[rev-vdW-DF2] *RuO4 → *RuO3 + *O on Ru(0001) predosed with hydrogen to 11.8 atoms nm⁻², 1.02 nm² cell (remark: this method missed its lab check on clean surfaces' barriers; the clean surface's value is doubtful): TS energy shift, covered minus clean surface, gas-referenced = 1.39 eV
[DFT-r2SCAN] non-crystalline Ga2O3, O atom (bonded to 3 Ga; 2.61 Å from the defect) at an O vacancy holding one H (charge -1; as H on metal; the missing O was bonded to 3 Ga; nearest metals Ga at 1.3 Å, Ga at 1.6 Å, Ga at 2.6 Å, Ga at 3.5 Å and Ga at 3.5 Å) (remark: such values missed their lab check; a learned potential made the glass; metals trap two of the electrons, and in HSE06 such forms are almost never as stable as charge +1): NQCC C_Q for ¹⁷O = 6.40 MHz, asymmetry parameter of the nuclear quadrupole interaction = 0.39
[optB86b-vdW on r²SCAN geometries] TiN (space group Fm-3m, no. 225), Ru diffusing by the vacancy mechanism, on Ti's site, paired with a vacancy of Ti (remark: not checked against measurements; activation energies built on it missed their lab check): 3D migration barrier = 3.64 eV, E_saddle,max (solute hops) − E_min (solute–vacancy pair) = 3.11 eV
[r²SCAN ΔSCF] a-InGaZnO4 at a low density of 4.75 g/cm³, Ga atom (neighbours O at 1.85, 1.86, 2.02 and 2.09 Å; H at 1.72 Å; nearest metal Zn at 2.91 Å; 1.72 Å from the defect) at interstitial H (charge -1; as H on metal; nearest metals Ga at 1.7 Å, Zn at 1.7 Å, Zn at 3.4 Å, In at 3.6 Å and Zn at 3.6 Å) (remark: not checked against measurements; a learned potential made the glass; usually not the lowest form at this charge; without the cell's charged background, about 0.2 eV higher per unit of positive charge): Ga 2p XPS binding energy shift vs. the mean over Ga atoms in the defect-free film = -0.51 eV
[DFT-HSE06] alpha-Al2O3 (space group R-3c, no. 167), Fe_i, charge 0, spin 1, about S6 symmetry, nucleus: O with 4 Al at 1.85 to 2.05 Å and 1 Fe at 2.13 Å, 2.13 Å from the atom with the most spin, mean of 6 alike: smallest-magnitude principal value of the ¹⁷O hyperfine tensor = -14.4 MHz, intermediate-magnitude principal value of the ¹⁷O hyperfine tensor = -14.8 MHz, largest-magnitude principal value of the ¹⁷O hyperfine tensor = -23.9 MHz, core-polarisation term of the isotropic ¹⁷O HFCC = 1.07 MHz
[HISS] H_i near the a-Al2O3/a-InGaZnO4 interface, 1.7 Å into the amorphous InGaZnO4 from interface 1, bonded to 1 O at charge +1, bonded to 2 In at charge -1 (remark: one site in one model; shallow levels aren't counted): stable charge state across the a-InGaZnO4 band gap = 1 e
[PBEsol ΔSCF on r²SCAN+rVV10 geometries] bare Si(100), with buckled dimers (p(2×2)), F atom (bonded to Si of the surface) of reacted SiMe3F (split into C3H9Si (on Si) and F (on Si)), coverage 0.85 per nm² (remark: its lab check passed, but had no case like this; other products may be lower): F 1s BE (vs. E_vac of the adsorbate-free surface, one-point calibration to experiment) = 690.39 eV
[B2GP-PLYP-D3(BJ)//ωB97X-D3(BJ)] SiF⁺ formation from gas-phase SiFCl (e⁻ + SiFCl → SiF⁺ + Cl + 2e⁻) (remark: not checked against measurements): thermodynamic threshold (T = 0 K) = 11.91 eV
[rev-vdW-DF2] C2H2 adsorbed on Rh(111) precovered with 4.0 C per nm², 1.01 nm² cell: Bader net charge Q_ads = -0.22 e, ΔWF on adsorption = -0.41 eV, top harmonic vibrational frequency of the adsorbed species = 3044 cm⁻¹
[PBE0-D3(BJ)] gas-phase reaction InCl(NH2)2 → InCl(NH2) + NH2 (remark: not checked against measurements): bond strength as the dissociation enthalpy at T = 298 K = 281.7 kJ mol⁻¹, reaction entropy at 298 K and 1 bar = 164 J/(mol K)
[ωB97X-D3(BJ)] gaseous SiH2(thf)⁻, doublet, in loosely held pieces, anion of: dihydrido(tetrahydrofuran)silicon: ZPE = 3.549 eV
[HSE06+D3(BJ)//r²SCAN+rVV10] single N adatom on clean AlN(10-10) (remark: not checked against measurements): adatom adsorption energy E_ads (gas-phase atom as zero, negative if bound) = -2.634 eV
[B3LYP-D4/C-PCM] reaction of H3O⁺(aq) with the low-k SiOCH model cluster Si(CH3)(OH)2-OSiH3 that hydrolyzes the Si–O bond, 3 further explicit waters, etchant at 1 mol/L, associative path (remark: this method missed its lab check; probably too high, as the hydronium must stay beside the bond): ΔG(lower → upper point) at T = 25 °C using the barrier-determining pair from ωB97M-V = 97.6 kJ mol⁻¹
[harmonic transition-state theory on RPBE//rev-vdW-DF2] reaction Mo(CH3NCH2)(N(CH3)2)* → Mo(N(CH3)2)* + CH3NCH2* on Mo(321): base-10 logarithm of the forward reaction rate constant in s⁻¹ at 200 °C = 6.6, base-10 logarithm of the forward reaction rate constant in s⁻¹ at 300 °C = 7.8, base-10 logarithm of the forward reaction rate constant in s⁻¹ at 400 °C = 8.6, log10 of the reverse rate constant in s⁻¹ at 300 °C, per site at unit coverages = 6.6
[r²SCAN+rVV10] non-crystalline Si3N4 with areal densities of 4.3 F and 4.3 NH per square nanometre, reaction BuSH → SBu* + H* (by S-H scission, opening one of the surface's Si-N bonds; BuSH = butanethiol), 1.16 nm² cell (remark: not checked against measurements; its edge-sharing tetrahedra may be unusually reactive; one patch of a glass that a learned potential made; the slab has a lower form): reaction energy with the products still adsorbed, referenced to the separated reactants = -0.65 eV
[r²SCAN+rVV10] isolated slab with 6 metal-atom layers built from bulk P21/c ZrO2 in the (010) orientation, with 3 H2O taken up on each face per 27 Å² cell (remark: the same calculation in HSE06 missed its lab check; some molecules are loosely bound and turn easily; sensitive to the arrangement of H; the k-mesh can miss a band edge): depth of the bulk valence band maximum below the average of the two surface vacuum levels = 5.78 eV
[r²SCAN+rVV10] BMe3 adsorbed on a free monolayer of MoS2, coverage 0.72 per nm², intact: sum of the net atomic Bader charges over the adsorbate = -0.01 e, adsorption-induced change in vacuum level, ΔE_vac = -0.08 eV
[RPBE + a wind-force scattering model] Ta (space group Im-3m, no. 229), jump of one solute Ru atom into a neighboring Ta vacancy, 2.86 Å jump with fractional vector 0.5, 0.5, 0.5 (remark: the same calculation in r2SCAN missed its lab check; its sign is often wrong in transition metals): wind effective valence times resistivity, K, with the current parallel to the atomic jump (negative sign for a wind force along the electron flow) = 90 μΩ cm
[harmonic transition-state theory on r²SCAN+rVV10//rev-vdW-DF2] CH2CN(CH2)CH2(ads) → CH2CNCH2(ads) + CH2(ads) on NiSi2(111) with Si termination (remark: the same calculation in rev-vdW-DF2 missed its lab check on barriers): base-10 logarithm of the forward reaction rate constant in s⁻¹ at 200 °C = -3.2, base-10 logarithm of the forward reaction rate constant in s⁻¹ at 300 °C = -0.3, base-10 logarithm of the forward reaction rate constant in s⁻¹ at 400 °C = 1.7, log10 of the reverse rate constant in s⁻¹ at 300 °C, per site at unit coverages = 4.0
[DFT-PBEsol] perovskite SrTiO3 with 1 Al substituting for Ti and 1 H interstitial per 4 formula units, lowest arrangement found, stress-free, space group P1, pseudocubic axes a ≤ b ≤ c (remark: the same calculation in PBEsol on the r2SCAN+rVV10 structure missed its lab check): electronic dielectric constant along a = 5.23, high-frequency dielectric constant along b = 5.43, high-frequency dielectric constant along c = 5.17
[harmonic transition-state theory on rev-vdW-DF2] the reaction Ta(NH3)Cl3* → TaCl3* + NH3* on N-terminated ε-TaN(10-11) (remark: this method missed its lab check on barriers): base-10 logarithm of the forward reaction rate constant in s⁻¹ at 200 °C = 3.2, base-10 logarithm of the forward reaction rate constant in s⁻¹ at 300 °C = 4.9, base-10 logarithm of the forward reaction rate constant in s⁻¹ at 400 °C = 6.1, log10 of the reverse rate constant in s⁻¹ at 300 °C, per site at unit coverages = 0.4
[DFT-r2SCAN] wurtzite GaN (space group P6_3mc, no. 186), B_Ga-F_N complex, charge 0, C3v symmetry, atom: the defect's F, with 1 B, 3 N and 3 Ga as neighbours: Einstein wavenumber ν̃_E in the stiffest direction with the remaining atoms held fixed = 580 cm⁻¹, single-atom vibrational frequency along the axis of intermediate stiffness with all other atoms frozen = 263 cm⁻¹, Einstein-oscillator wavenumber ν̃_E for one atom vibrating along its axis of smallest force constant in an otherwise rigid lattice = 259 cm⁻¹
[r²SCAN ΔSCF on r²SCAN+rVV10 geometries] bare Ir(111) surface, C atom (in C2H5; bonded to 3 H and C) of reacted ZnEt2 (split into C2H5Zn (on Ir) and C2H5 (on Ir)), coverage 0.98 per nm² (remark: its lab check passed, but had no case like this; other products may be lower): binding energy of the C 1s photoemission line (zero at the Fermi level, calibrated using one measured line) = 283.45 eV
[DFT-r2SCAN] h-RuZrAs, r2SCAN structure: (ρ₀λ)_a, constant mean free path = 34.0 ×10⁻¹⁶ Ω m², ρ₀λ product along c (constant mean free path approximation) = 7.78 ×10⁻¹⁶ Ω m², ρλ product (constant mean free path, from the direction-averaged conductivity) = 16.0 ×10⁻¹⁶ Ω m²
[ωB97X-D3(BJ)] the transition state of the gas-phase reaction HfI4 + SiF(OSiH3)3 → HfFI3 + SiI(OSiH3)3, singlet path; second reactant: a molecular model of a fluoride; surface modeled: silica (remark: another of the model's groups binds in the highest saddle, which may lie too low): distance between the Hf and I atoms of the bond being broken = 2.88 Å, MBO of the breaking Hf–I bond = 0.69, distance between the Si and F atoms of the bond being broken = 1.75 Å, MBO of the breaking Si–F bond = 0.75, Hf-F distance (forming bond) = 2.25 Å, Mayer bond order of the incipient Hf···F bond = 0.33
[PBEsol ΔSCF on r²SCAN+rVV10 geometries] (101) surface of α-cristobalite SiO2 bearing 2.4 trimethylsiloxy and 2.4 OH groups per square nanometer, O atom (in a molecule with no bond to the surface; bonded to H and C; donating an H bond to O) of intact adsorbed acetic acid, coverage 0.61 per nm² (remark: its lab check passed, but had no case like this; one of several forms of this termination; at best metastable, as a reacted form is lower): O 1s BE (vs. E_vac of the adsorbate-free surface, one-point calibration to experiment) = 538.53 eV, E_B(O 1s) − E_B(substrate O 1s) = 1.31 eV
[scalar-relativistic r²SCAN] two-atom system of uncharged C and Hg in free space, lowest electronic state found, positive if the Hg end is positive: dipole moment at a separation of 1.1 Å = 0.20 D, dipole moment at a separation of 1.2 Å = 0.84 D, dipole moment at a separation of 1.3 Å = 1.38 D, dipole moment at a separation of 1.4 Å = 1.81 D, dipole moment at a separation of 1.5 Å = 2.12 D, dipole moment at a separation of 1.6 Å = 2.35 D
[r²SCAN with HSE06 band edges] GeSi3 (space group P-4m2, no. 115), Mo_Si, an ordered alloy, on the 1c site with 4 Si neighbours at a mean 2.36 Å, with the pure elements as reservoirs (remark: not checked against measurements): energy of defect formation with the Fermi level at the gap centre = 2.75 eV, thermodynamically stable charge state at E_F = E_VBM + E_g/2 = 0.00 e
[ωB97X-D3(BJ)] the gas-phase insertion SiHCl3 + SiF2 → SiHCl2SiClF2: Hirshfeld charge on the less positive Si at the reaction site in the product = 0.27 e, Hirshfeld charge on the more positive Si at the reaction site in the product = 0.40 e
[r²SCAN ΔSCF] amorphous InGaZnO_x (In/Ga/Zn molar ratio 10/1/1), O atom (of a hydroxyl; neighbours In at 2.13 Å (which has 6 O), In at 2.25 Å (6 O), In at 2.34 Å (6 O); H at 1.008 Å; 1.01 Å from the defect) at interstitial H (charge +1; as a hydroxyl; nearest metals Zn at 2.2 Å, In at 2.6 Å, In at 2.7 Å, In at 2.8 Å and In at 2.9 Å) (remark: a learned potential made the glass; without the cell's charged background, about 0.2 eV higher per unit of positive charge): O 1s XPS binding energy shift vs. the mean over O atoms in the defect-free film = 1.47 eV
[r²SCAN+rVV10] antipolar Pbca-HfO2 with 6.25% of the host cations replaced by cerium, clamped to the polar phase's (111) plane at -3% biaxial strain, in its own lowest orientation, one quasi-random Hf30Ce2O64 cell: average volume per cation = 32.28 Å^3, average in-plane stress (positive = tensile, negative = compressive) = -13.4 GPa
[DFT-r2SCAN] Cu (space group Fm-3m, no. 225), Mn-H pair (Mn on Cu's site and interstitial H), 108-site supercell, 1.93 Å apart, sharing 4 host neighbours, H beside 5 Cu (remark: not checked against measurements): binding energy E_b (positive values indicate an attractive interaction) = 0.013 eV